DFT results

Al2O3, recoiling O atom, corundum structure, bonded to 4 Al, 190-atom cell at 0 K, kicked about 3° off the line of one of its bonds, away from that neighbour, 45° from pointing at a bonded neighbour, 60° from the c axis, on a line that passes 1.0 Å from the O atom 4.5 Å ahead, one trajectory after a recoil of 35.7 eV / DFT-r2SCAN (remark: not checked against measurements) / stored energy E_stored of the displacement damage after structural relaxation 11.67 eV
HfO2 (hafnium oxide), struck Hf lattice atom, monoclinic baddeleyite structure, axes a < b < c, β = 99°, bonded to 7 O, 192-atom cell at 0 K, kicked about 3° off [100], 33° from pointing at a bonded neighbour, on a line that passes 1.1 Å from the O atom 1.7 Å ahead, one trajectory after a recoil of 14.3 eV / HSE06 on r2SCAN geometries (remark: not checked against measurements) / stored energy E_stored of the displacement damage after structural relaxation 2.86 eV
SiGe (F-43m), recoiling Ge atom, bonded to 4 Si, 144-atom cell at 0 K, kicked along [-0.2 -1 -0.57], 29° from pointing at a bonded neighbour, on a line that passes 1.2 Å from the Si atom 2.1 Å ahead, one trajectory after a recoil of 22.6 eV / PBEsol on r2SCAN geometries (remark: not checked against measurements) / stored energy E_stored of the displacement damage after structural relaxation 5.49 eV
SiO2, struck O lattice atom, alpha-quartz phase, 2 bonds to Si, simulation cell of 180 atoms at 0 K, initial velocity roughly 3° from [11-20] and 22° from head-on to a bonded neighbour, O atom 4.9 Å forward along that line and 0.3 Å off it, one run with recoil energy 39.1 eV / PBEsol on r2SCAN geometries (remark: not checked against measurements) / stored energy E_stored of the displacement damage after structural relaxation 5.73 eV
AlN (aluminum nitride) (P63mc), struck Al lattice atom, wurtzite structure, bonded to 4 N, 192-atom cell at 0 K, kicked along [0.78 0.11 -0.89 -1], 52° from pointing at a bonded neighbour, on a line that passes 1.0 Å from the Al atom 4.2 Å ahead, one trajectory after a recoil of 42.8 eV / PBEsol on r2SCAN geometries (remark: not checked against measurements) / stored energy E_stored of the displacement damage after structural relaxation 10.88 eV
C (Fd-3m), struck C lattice atom, PKA coordinated by 4 C, 184-atom supercell, 0 K, recoil direction [-1 0.19 0], 47° from the direction to a bonded neighbor, impact parameter 0.7 Å with the C atom 3.5 Å ahead, single trajectory, PKA energy 35.7 eV / PBEsol on r2SCAN geometries (remark: not checked against measurements; run without spin, though a magnetic state lies lower) / stored energy E_stored of the displacement damage after structural relaxation 17.88 eV
Si3N4, recoiling N atom, β-Si3N4 structure, off the threefold axes, bonded to 3 Si, 182-atom cell at 0 K, kicked along [-0.03 -0.1 0.13 1], 60° from pointing at a bonded neighbour, on a line that passes 0.3 Å from the Si atom 3.4 Å ahead, one trajectory after a recoil of 56.3 eV / RPBE on r2SCAN geometries (remark: not checked against measurements) / stored energy E_stored of the displacement damage after structural relaxation 9.97 eV
SiC (F-43m), struck C lattice atom, PKA coordinated by 4 Si, 184-atom supercell, 0 K, recoil direction [0.32 -0.48 1], 26° from the direction to a bonded neighbor, impact parameter 0.8 Å with the Si atom 1.7 Å ahead, single trajectory, PKA energy 39.1 eV / DFT-r2SCAN (remark: not checked against measurements) / stored energy E_stored of the displacement damage after structural relaxation 11.66 eV
Ge (Fd-3m), recoiling Ge atom, bonded to 4 Ge, 144-atom cell at 0 K, kicked along [-1 -0.48 0.9], 16° from pointing at a bonded neighbour, on a line that passes 0.7 Å from the Ge atom 2.4 Å ahead / r2SCAN molecular dynamics (remark: not checked against measurements) / excess energy of the relaxed damaged cell over the undamaged cell following a recoil of 13.1 eV 6.19 eV / excess energy of the relaxed damaged cell over the undamaged cell following a recoil of 14.3 eV 6.00 eV
GaAs (gallium arsenide) (F-43m), struck As lattice atom, PKA coordinated by 4 Ga, 144-atom supercell, 0 K, recoil direction [1 0.08 0.09], 55° from the direction to a bonded neighbor, impact parameter 1.5 Å with the Ga atom 4.5 Å ahead, single trajectory, PKA energy 14.3 eV / PBEsol on r2SCAN geometries (remark: not checked against measurements) / stored energy E_stored of the displacement damage after structural relaxation 6.12 eV